{"formula": "orthorhombic ordered SrSn0.75Si0.125Ge0.125", "sg": "Fmm2", "xc": "LDA", "remark": "doubtful: it includes the strain energy of another functional's geometry", "excess enthalpy over a mechanical mixture of Pmm2 Sr4Sn3Si and Pmm2 Sr4Sn3Ge [meV/atom]": -0.192}